r²SCAN run on In6Ba(101) [P4/nbm, tetragonal] finished: electron work function = 3.6 eV
r²SCAN run on V5Co [Cmmm], (151) surface finished: electron work function = 4.3 eV
r²SCAN run on CuZrSiAs(103) [P4/nmm, tetragonal] finished: electron work function = 4.2 eV
r²SCAN run on CdSc3N(210) [Pm-3m, cubic] finished: electron work function = 3.0 eV
r²SCAN run on TaNbTc2 [Fm-3m], (331) surface finished: electron work function = 4.2 eV
r²SCAN run on Rh3Mg2Si(12-32) [R-3m, rhombohedral] finished: electron work function = 4.3 eV
r²SCAN run on Co5SiB2 [I4/mcm], (001) surface finished: electron work function = 4.8 eV
r²SCAN run on Sc2GeS [R-3m], (10-14) surface finished: electron work function = 4.0 eV
r²SCAN run on GdCoC [P42/mmc], (001) surface finished: electron work function = 2.4 eV
r²SCAN run on MgZr3O [Cmcm], (021) surface finished: electron work function = 4.0 eV
r²SCAN+rVV10 run on AlB2-type Ga2Ba(10-11) finished: electron work function = 3.0 eV
r²SCAN run on Re2C(20-23) [P6_3/mmc, hexagonal] finished: electron work function = 5.0 eV
r²SCAN run on GaNiTa4(211) [P4/mcc, tetragonal], nonmagnetic calculation finished: electron work function = 4.5 eV
r²SCAN run on Mn2Rh [I4/mmm], (110) surface finished: electron work function = 4.4 eV
r²SCAN run on AgAu7Al2 [I4/mmm], (116) surface finished: electron work function = 4.8 eV
r²SCAN run on Co3MnGe2(11-20) [P-3m1, trigonal] finished: electron work function = 4.6 eV